First-principles data

Calculations on O₁₁Sr₄Ti₄ [Amm2, no. 38] with DFT (r2SCAN) yield a shear modulus G of 93 GPa and a tensile modulus of 234 GPa.
Calculations on Cu₄P₅Rb₂Rh₂ [I4/mmm, no. 139] with DFT (r2SCAN) yield a shear modulus G of 33 GPa and a tensile modulus of 83 GPa.